Calculated properties

Within HSE06 hybrid DFT, In3GaP3As [Amm2] is found to have a lowest ω$_{opt}$(Γ) (< 0 if imaginary) of 56.27 1/cm. monoclinic MgSiO$_{3}$ [P2$_{1}$/m] was studied in r2SCAN+D3(BJ), where its lowest ω$_{opt}$(Γ) (< 0 if imaginary) equals 110.2 1/cm.